DFT results

| Formula | System | Method | Remark | Harmonic wavenumber [1/cm] | ν̃_harm with H replaced by ²H [1/cm] |
|---|---|---|---|---|---|
| α-cristobalite SiO₂(101) surface with 4.9 single silanol groups per nm² | band of the torsion of OH bonded to Si (the 3rd highest in wavenumber of 3 such; one mode per cell) at the reacting site after the step Si-O-H* + HfCl4 → Si-O-HfCl3* + HCl (earlier: SiCl4 binds at O-H and loses Cl as HCl, then H2O replaces the grafted group's Cl with OH, releasing HCl (three times)), in-plane cell area of 1.6 nm² | r2SCAN+rVV10 | such values missed their lab check in r2SCAN+rVV10; the product may have lower forms; less sure, as it couples to atoms that were held | 486 | 357 |